Simulation summary

Compound & Symmetry & Case & Functional & Remark & Result \\
\hline
Sn5Ge6C & P3m1 & - & MS-PBEl & - & near-Fermi-level density of states (DOS, window half-width ≈ 0.4 eV) 0.177 states/eV per atom \\
Si-V & - & initialized in the P6/mmm phase & vdW-DF-cx & - & near-Fermi-level density of states (DOS, window half-width ≈ 0.4 eV) 0.380 states/eV per atom \\
MnV5B8 & C2 & -1.5% (100) biaxial strain & HSE06 & - & near-Fermi-level density of states (DOS, window half-width ≈ 0.4 eV) 0.236 states/eV per atom; electron spin polarization in an energy window around E_F -0.06 % \\
Nb2Sn3Te10 & C2/m & - & mBEEF & - & near-Fermi-level density of states (DOS, window half-width ≈ 0.4 eV) 0.471 states/eV per atom \\
Cu3SbS4 & P-43m & atomic ordering with P-43m symmetry & r²SCAN & - & near-Fermi-level density of states (DOS, window half-width ≈ 0.4 eV) 0.295 states/eV per atom \\
BaLaP2O8 & P-3m1 & on the lattice of BaScP2O8 & HSE06 & - & near-Fermi-level density of states (DOS, window half-width ≈ 0.4 eV) 0.597 states/eV per atom \\
Ti6Al3C2N & P6322 & -0.75% biaxial strain in the (0001) plane & PBEsol & - & near-Fermi-level density of states (DOS, window half-width ≈ 0.4 eV) 0.411 states/eV per atom; E_strain 1.821 meV atom⁻¹; average in-plane stress (tensile positive) -2.467 GPa \\
Cu6Hf2TaAs6 & P-31m & +3% (11-20) biaxial strain & AM05 & - & near-Fermi-level density of states (DOS, window half-width ≈ 0.4 eV) 0.367 states/eV per atom \\
Au3AlSbP & P21/m & - & HSE06 & - & near-Fermi-level density of states (DOS, window half-width ≈ 0.4 eV) 0.279 states/eV per atom \\
Mg2CdGe4O7 & R3m & - & SOGGA & - & near-Fermi-level density of states (DOS, window half-width ≈ 0.4 eV) 0.232 states/eV per atom \\
Ta3Mn7FeAl & P3m1 & - & PBEsol & - & near-Fermi-level density of states (DOS, window half-width ≈ 0.4 eV) 1.194 states/eV per atom; electron spin polarization in an energy window around E_F -0.04 %; maximum atom-resolved spin moment 0.583 Bohr magnetons \\
NbMoWReSe8 & Pmm2 & - & vdW-DF & - & near-Fermi-level density of states (DOS, window half-width ≈ 0.4 eV) 0.523 states/eV per atom \\
ordered Zr0.5Ti0.5MoSi & Pmn21 & - & MS0 & - & near-Fermi-level density of states (DOS, window half-width ≈ 0.4 eV) 0.461 states/eV per atom \\
Y4Ge3 & I-43d & pressurized to 1.5 GPa & TASK & - & near-Fermi-level density of states (DOS, window half-width ≈ 0.4 eV) 0.351 states/eV per atom \\
Au2Sn3Pb & Pn-3m & - & LDA (VWN) & doubtful & near-Fermi-level density of states (DOS, window half-width ≈ 0.4 eV) 0.584 states/eV per atom \\
Ti3Co2Ni & C2/c & uniaxial strain ∥ [001]: -2.25% & PBEsol & - & near-Fermi-level density of states (DOS, window half-width ≈ 0.4 eV) 0.714 states/eV per atom; E_strain 4.662 meV atom⁻¹; tension-positive uniaxial stress -4.826 GPa \\
Ta5CoRu5Pt & Imm2 & - & LDA & - & near-Fermi-level density of states (DOS, window half-width ≈ 0.4 eV) 0.787 states/eV per atom \\
CuWS4 & P2/c & at 6 GPa & r2SCAN+SOC & - & near-Fermi-level density of states (DOS, window half-width ≈ 0.4 eV) 0.467 states/eV per atom \\
Ag4Sn3Se8 & R-3m & -2.4% biaxial strain in the (11-20) plane, other dimensions held & LDA & - & near-Fermi-level density of states (DOS, window half-width ≈ 0.4 eV) 0.303 states/eV per atom \\
Sr2TiRuO6 & P4/mmm & P4/mmm order with 67% unlike pairs & r²SCAN & - & near-Fermi-level density of states (DOS, window half-width ≈ 0.4 eV) 0.363 states/eV per atom \\
LuFeSi & Pnma & in the ScFeSi lattice & PBEsol & - & near-Fermi-level density of states (DOS, window half-width ≈ 0.4 eV) 0.897 states/eV per atom \\
NbS2 & P63/mmc & uniaxial ε_[11-20] = -3%, ε_⊥ = 0 & rev-vdW-DF2 & - & near-Fermi-level density of states (DOS, window half-width ≈ 0.4 eV) 0.567 states/eV per atom \\
MgAg2TeSe4 & Imma & ordering with Imma symmetry, 46% of pairs unlike & SCAN+rVV10 & - & near-Fermi-level density of states (DOS, window half-width ≈ 0.4 eV) 0.291 states/eV per atom \\
V5W3Pd4 & I4mm & I4mm order with 33% unlike pairs & HISS & - & near-Fermi-level density of states (DOS, window half-width ≈ 0.4 eV) 0.484 states/eV per atom \\